First-principles data

[DFT (r2SCAN)] CsAuClF2(010) in C2/m, film thickness 9.8 Å: E_vac − E_VBM = 6.39 eV
[DFT (r2SCAN)] In4Se3S, 2D form (remark: doubtful): E_vac − E_VBM = 6.27 eV
[hybrid DFT (HSE06)] Pb2SO4F2 in C2/c, (001) surface, 8.2 Å film: E_vac − E_VBM = 6.92 eV
[DFT (r2SCAN)] ScVO4 in P2/c, (010) surface, 15.6 Å film: E_vac − E_VBM = 7.90 eV
[HISS] hafnium germanate(100) in P-42_1m, film thickness 9.2 Å: E_vac − E_VBM = 9.21 eV
[DFT (LDA)] Ca4O3F2(001) in C2/m, film thickness 14.3 Å: E_vac − E_VBM = 5.67 eV
[hybrid DFT (HSE06)] Mg2BN2Br(001) in C2/c, film thickness 12.2 Å: E_vac − E_VBM = 6.63 eV
[DFT-PBEsol] NbVO5 in P21/m, (010) surface, 9.2 Å film: E_vac − E_VBM = 6.54 eV
[DFT (LDA)] Sn3S2Se4, neutral Sn vacancy (next to 1 S and 5 Se) in a sheet, 27-atom cell: E_vac − E_VBM = 5.65 eV
[DFT (r2SCAN)] Zr2TiSe6, sheet: E_vac − E_VBM = 5.81 eV
[rev-vdW-DF2] PbSnTe2 in Amm2, 2D form, 2 ML (remark: doubtful): E_vac − E_VBM = 4.12 eV
[hybrid DFT (HSE06)] MgSO4 in I41/amd, (100) surface, 9.9 Å film: E_vac − E_VBM = 9.08 eV
[HSE12s] K2Ag2GeS4(001) in Fddd, film thickness 10.4 Å: E_vac − E_VBM = 5.65 eV
[DFT (r2SCAN)] dipotassium hexabromoosmate(110) in C2/m, film thickness 17.6 Å: E_vac − E_VBM = 5.44 eV
[DFT-PBEsol] YI3, sheet: E_vac − E_VBM = 5.78 eV
[HSEsol] KLiZnTe2(100) in I-4m2, film thickness 8.7 Å: E_vac − E_VBM = 5.05 eV
[TM] Sr2AgBi(110) in Fm-3m, film thickness 11.2 Å: E_vac − E_VBM = 2.96 eV
[DFT (r2SCAN)] Ga3N2P(010) in Cmc2_1, film thickness 8.8 Å: E_vac − E_VBM = 5.61 eV
[HSE06+D3(BJ)] HfSeTe in Pm, 2D form, 1-layer: E_vac − E_VBM = 5.08 eV
[DFT-PBEsol] gadolinium(III) sulfide(001) in Pnma, film thickness 7.5 Å: E_vac − E_VBM = 6.63 eV
[HISS+SOC] Rb3CoH6(110) in Fm-3m, film thickness 11.9 Å: E_vac − E_VBM = 4.88 eV
[HISS] CaFAt, Lu substituting for Ca in a sheet, 1 in 8 (remark: doubtful): E_vac − E_VBM = 2.84 eV
[DFT-PBEsol] Ba3IrC3N3(0001) in P6_3/m, film thickness 11.4 Å: E_vac − E_VBM = 2.06 eV
[DFT (LDA)] Sr2Zn3O5(010) in Immm, film thickness 8.4 Å: E_vac − E_VBM = 4.33 eV